Simulation summary

formula	space group	functional	E$_{form}$ [eV per atom]
CuLaBaSeS$_2$	Cmcm, orthorhombic	r2SCAN+rVV10	-1.94
TiV4Al	Cmmm	r²SCAN	-0.13
Zn$_2$FeZr	Cmcm, orthorhombic	r²SCAN	-0.10
AlGaCaSe$_4$	P4/nbm, tetragonal	r2SCAN+rVV10	-1.27
CuMnY$_2$C	P4/mmm, tetragonal	r²SCAN	-0.29
AgSe$_2$O$_5$	Pbcn, orthorhombic	r²SCAN	-0.59
CdRbCs$_2$F$_5$	Immm, orthorhombic	r²SCAN	-2.76
Al$_5$Sc$_4$Sr	P4/mmm, tetragonal	r²SCAN	-0.38